DFT results

Within DFT (PBEsol), tetragonal Sc2In3 in P4/m is found to have a bulk modulus K of 71 GPa.
Within DFT (r2SCAN), tetragonal TaO(PO4) is found to have a static εr of 11.5.